First-principles data

PBE predicts that a two-dimensional structure of CdGeBr4Cl2 has a valence band maximum below the vacuum level of 7.05 eV.
PBE predicts that ordered Ga0.2Al0.8As(100) (I-4, tetragonal) (9.0 Å slab) has a valence band maximum below the vacuum level of 4.90 eV.
PBE+D3(BJ) gives the neutral tellurium vacancy (V_{Te}) (site 8 of 9) in a sheet of Bi2Sb4Te9 (periodic cell with 30 atoms) a valence band maximum below the vacuum level of 4.90 eV.
LAK gives a two-dimensional structure of BiSbS3 a valence band maximum below the vacuum level of 6.17 eV.
HSEsol gives a (11-20)-oriented film of ordered Sc0.5In0.5N (film thickness ~7 Å) a valence band maximum below the vacuum level of 5.27 eV.
PBE gives AgCuAs2Te2(100) (Pmn21, orthorhombic) (6.5 Å slab) a valence band maximum below the vacuum level of 4.68 eV.
PBEsol predicts that GeSiN2O(010) (Cm, monoclinic) (7.5 Å slab) has a valence band maximum below the vacuum level of 6.49 eV.
WC gives the (11-20) surface of KO3Br (R3m) (14.8 Å film) a valence band maximum below the vacuum level of 6.46 eV.
HSE06 gives a (110)-oriented film of CaTe (calcium telluride) (film thickness ~9 Å) a valence band maximum below the vacuum level of 4.87 eV.
HSE06@PBE gives a two-dimensional structure of 2H-tungsten telluride (4-layer) a valence band maximum below the vacuum level of 4.75 eV.
revPBE+D3(BJ) gives a sheet of PbSn3O4 (Pmm2) (2 layers) (remark: doubtful) a valence band maximum below the vacuum level of 4.59 eV.
HSE06@PBE predicts that the (100) surface of Te8S (C2) (7.4 Å film) has a valence band maximum below the vacuum level of 5.07 eV.